First-principles data

crystal & case & method & remark & result \\
\hline
an O vacancy with added H near the interface of amorphous Al2O3 on amorphous InGa3Zn2O8 & 4.9 Å into the amorphous InGa3Zn2O8 from interface 1 & HSE06 & one site in one model; not checked against measurements & binding energy (positive if bound) relative to a free H atom (charge +1 before and after) 2.76 eV; binding energy (positive if bound) relative to a free H atom (Fermi level at the CBM of amorphous InGa3Zn2O8) 2.61 eV \\
Al on Ga's site with added H near the interface of amorphous SiO2 on amorphous InGaZnO4 (model 2) & 6.4 Å into the amorphous InGaZnO4 from interface 1 & HSE06 & one site in one model; not checked against measurements & binding energy (positive if bound) relative to a free H atom (Fermi level at the VBM of amorphous InGaZnO4) 5.84 eV; binding energy (positive if bound) relative to a free H atom (Fermi level at mid-gap of amorphous InGaZnO4) 4.53 eV; binding energy (positive if bound) relative to a free H atom (Fermi level at the CBM of amorphous InGaZnO4) 3.22 eV \\
substitutional tin (Sn_Ga) with additional hydrogen near the a-Al2O3/a-InGaZnO4 heterointerface & 2.5 Å into the amorphous InGaZnO4 from interface 1 & HSE06 & one site in one model; includes a wider rearrangement of the stack; not checked against measurements & binding energy (positive if bound) relative to a free H atom (Fermi level at the VBM of amorphous InGaZnO4) 5.55 eV; binding energy (positive if bound) relative to a free H atom (Fermi level at mid-gap of amorphous InGaZnO4) 4.24 eV; binding energy (positive if bound) relative to a free H atom (Fermi level at the CBM of amorphous InGaZnO4) 2.92 eV \\
Sn on Ga's site with added H near the interface of amorphous HfO2 on amorphous InGa3Zn2O8 & 6.3 Å into the amorphous InGa3Zn2O8 from interface 1 & HISS & one site in one model; not checked against measurements & binding energy (positive if bound) relative to a free H atom (Fermi level at the VBM of amorphous InGa3Zn2O8) 6.05 eV; binding energy (positive if bound) relative to a free H atom (Fermi level at mid-gap of amorphous InGa3Zn2O8) 4.15 eV; binding energy (positive if bound) relative to a free H atom (Fermi level at the CBM of amorphous InGa3Zn2O8) 2.24 eV \\